DFT results

- reaction AlH3(N(CH3)3)* → AlH2(N(CH3)3)* + H* on Al-terminated γ-TiAl(110) precovered with 8.8 Cl per nm², slab area 1.37 × 10⁻¹⁴ cm² per cell: r2SCAN+rVV10//rev-vdW-DF2 (remark: the same calculation in rev-vdW-DF2 missed its lab check on clean surfaces' barriers; the layer has a lower arrangement that the search missed; the surface itself rearranges; counts from the reactant's rearranged layer; the search may have missed a lower arrangement of the layer; may include a further rebuilding of the surface; the layer is metastable; no saddle, as the path falls straight to the products; the slab's lower magnetic state isn't used) peak energy of the proposed reaction pathway with respect to the gaseous reactant -1.98 eV
- *Co(CO)3(NO) → *Co(CO)3 + *NO on CoAl(110) (Al/Co-terminated, Co precoverage 17.6 nm⁻²), slab area 0.91 × 10⁻¹⁴ cm² per cell: RPBE//rev-vdW-DF2 (remark: may include the slab's own magnetism; no saddle was found on the path) peak energy of the proposed reaction pathway with respect to the gaseous reactant -0.53 eV
- Ta(CH3)3Cl2(ads) → Ta(CH3)3Cl(ads) + Cl(ads) on Si-terminated TaSi2(10-12) at an Cl precoverage of 7.9 nm⁻², slab area 1.53 × 10⁻¹⁴ cm² per cell: RPBE//rev-vdW-DF2 (remark: the layer has a lower arrangement that the search missed; the surface itself rearranges; counts from the reactant's rearranged layer; the top may be too high, as its layer is in a higher form than the reactant's; may include a further rebuilding of the surface; no saddle was found on the path) peak energy of the proposed reaction pathway with respect to the gaseous reactant 2.13 eV
- BHF2* → BF2* + H* on Rh(111): RPBE//rev-vdW-DF2 (remark: no saddle, as the path falls straight to the products; a reactant or product has no intact minimum) peak energy of the proposed reaction pathway with respect to the gaseous reactant 0.01 eV
- bond scission in Si3H8* to give SiH3SiH2* and SiH3* on Si-terminated Mo3Si(110) with a pre-existing I adlayer of 5.9 atoms per nm², slab area 1.35 × 10⁻¹⁴ cm² per cell: r2SCAN+rVV10//rev-vdW-DF2 (remark: the same calculation in rev-vdW-DF2 missed its lab check on clean surfaces' barriers; the layer rearranges into a higher form than its reference, and a lower one may exist; no saddle, and the path may rise further) peak energy of the proposed reaction pathway with respect to the gaseous reactant 1.29 eV